Calculated properties

We ran DFT (PBEsol) on Al₉Fe₂Ba in P6/mmm, hexagonal (remark: doubtful) and found that its density of states within about 0.4 eV of the Fermi level is 0.533 states/eV per atom.

We ran DFT-LDA on ScGeSbTe₄ in R3m, rhombohedral and found that its density of states within about 0.4 eV of the Fermi level is 0.124 states/eV per atom.

When a neutral vacancy on the sulfur sublattice (site 4 of 4) in Hf₂S₂TeSe in P3m1, trigonal (36 atoms/cell) is calculated with PBE+D3(BJ) (remark: doubtful), the density of states within about 0.4 eV of the Fermi level is 0.317 states/eV per atom.

We ran DFT (PBEsol) on a neutral Ba vacancy (site 1 of 2) in Ba3CaRu2O9 in P-3m1 (30-atom cell) (remark: doubtful) and found that its density of states within about 0.4 eV of the Fermi level is 0.559 states/eV per atom.

We ran rev-vdW-DF2 on niobium-site gallium in WNbS₃Te in P3m1, trigonal (site fraction 1/4) and found that its density of states within about 0.4 eV of the Fermi level is 0.273 states/eV per atom.

When arsenic-site carbon (site 1 of 2) in In₄NAs₂Sb in Pmm2, orthorhombic (12.5% C doping) is calculated with DFT (PBEsol), the density of states within about 0.4 eV of the Fermi level is 0.183 states/eV per atom.

We ran rev-vdW-DF2 on an ultrathin sheet of Ta₂CS₂ and found that its density of states within about 0.4 eV of the Fermi level is 0.265 states/eV per atom.

We ran DFT (PBE) on silicon-site zinc (next to 6 Si, 2 Ta, 1 Ti and 3 W) in TaW₂TiSi₄ in Pmm2, orthorhombic (25% Zn doping) and found that its density of states within about 0.4 eV of the Fermi level is 0.595 states/eV per atom.

When SnAgLi₂ in Fm3̄m, cubic is calculated with DFT (PBE), the density of states within about 0.4 eV of the Fermi level is 0.309 states/eV per atom.

When zirconium-site hafnium in Al₃Zr in C2/m, monoclinic (site fraction 1/8) is calculated with r2SCAN meta-GGA, the density of states within about 0.4 eV of the Fermi level is 0.253 states/eV per atom.

We ran r²SCAN+SOC on a neutral native nitrogen interstitial in Zr₂HfN₃ in P2/m, monoclinic (24 atoms/cell) and found that its density of states within about 0.4 eV of the Fermi level is 0.255 states/eV per atom.

We ran DFT (PBE) on silver-site nickel (site 1 of 2) in Ag₃Li in I4/mmm, tetragonal (6.67% Ni doping) and found that its density of states within about 0.4 eV of the Fermi level is 0.348 states/eV per atom.

When oxygen-site nitrogen (next to 2 Nb and 1 Ti) in NbTiO₄ in Imm2, orthorhombic (12.5% N doping) is calculated with AM05 (remark: doubtful), the density of states within about 0.4 eV of the Fermi level is 0.294 states/eV per atom.

When silicon-site antimony in Ge₂SiC in P4̄m2, tetragonal (site fraction 1/8) is calculated with r2SCAN meta-GGA, the density of states within about 0.4 eV of the Fermi level is 0.117 states/eV per atom.

We ran r2SCAN meta-GGA on tellurium-site chlorine in a sheet of HfTeS₂ (25% Cl doping) and found that its density of states within about 0.4 eV of the Fermi level is 0.140 states/eV per atom.

We ran DFT-LDA on MoVS2Se2 in P-6m2 and found that its density of states within about 0.4 eV of the Fermi level is 0.381 states/eV per atom, its spin polarisation near the Fermi level is -4.31 % and its largest spin moment on one atom is 0.432 μB.

We ran vdW-DF on selenium-site antimony in HfSeTe in P3m1, trigonal (site fraction 1/9) and found that its density of states within about 0.4 eV of the Fermi level is 0.237 states/eV per atom.

We ran DFT (PBEsol) on a neutral Cu vacancy in PtCuAl4 in I422 (24-atom cell) and found that its density of states within about 0.4 eV of the Fermi level is 0.402 states/eV per atom.

We ran DFT-LDA on Al substituting for Si in HfVSi in P4/nmm (1 in 8) and found that its density of states within about 0.4 eV of the Fermi level is 0.538 states/eV per atom.

When Y₃LaP₄ in I4/mmm, tetragonal is calculated with WC, the density of states within about 0.4 eV of the Fermi level is 0.130 states/eV per atom.

We ran DFT (PBE) on B substituting for N in Hf4C3N in Cmmm (1 in 4) and found that its density of states within about 0.4 eV of the Fermi level is 0.148 states/eV per atom.

We ran DFT (PBEsol) on copper-site palladium in CuBe₂ in Fd3̄m, cubic (6.25% Pd doping) and found that its density of states within about 0.4 eV of the Fermi level is 0.160 states/eV per atom.

When silicon-site tin (site 2 of 4) in Ni₃PtSi₄ in Pmc2₁, orthorhombic (12.5% Sn doping) is calculated with r²SCAN+rVV10, the density of states within about 0.4 eV of the Fermi level is 0.260 states/eV per atom.

We ran r2SCAN meta-GGA on PdIrSi₂ in Pmn2₁, orthorhombic and found that its density of states within about 0.4 eV of the Fermi level is 0.170 states/eV per atom.

We ran DFT (PBEsol) on O substituting for C (site 3 of 3) in monoclinic Nb6C5 in C2/m (20% O) and found that its density of states within about 0.4 eV of the Fermi level is 0.450 states/eV per atom.

We ran WC on WNb in Pm3̄m, cubic and found that its density of states within about 0.4 eV of the Fermi level is 0.680 states/eV per atom.

We ran DFT (PBE) on a neutral hydrogen interstitial defect in Al₄TaTi in Amm2, orthorhombic (36 atoms/cell) and found that its density of states within about 0.4 eV of the Fermi level is 0.445 states/eV per atom.

When a neutral vacancy on the aluminum sublattice (site 2 of 2) in hexagonal Laves phase Al₂Zr (36 atoms/cell) is calculated with DFT (PBEsol), the density of states within about 0.4 eV of the Fermi level is 0.509 states/eV per atom.

When a neutral Ti vacancy (site 1 of 3) in Ti5Nb2N7 in C2/m (42-atom cell) is calculated with DFT (PBE), the density of states within about 0.4 eV of the Fermi level is 0.410 states/eV per atom.

When CoTiSi in Pnma, orthorhombic is calculated with r2SCAN meta-GGA, the density of states within about 0.4 eV of the Fermi level is 0.736 states/eV per atom.

We ran DFT (PBEsol) on carbon-site phosphorus in Si₃C in P3m1, trigonal (site fraction 1/9) and found that its density of states within about 0.4 eV of the Fermi level is 0.234 states/eV per atom.

When selenium-site antimony (site 3 of 3) in ordered CuS₀.₅Se₀.₅ in P3m1, trigonal (11.1% Sb doping) is calculated with DFT (PBE), the density of states within about 0.4 eV of the Fermi level is 0.360 states/eV per atom.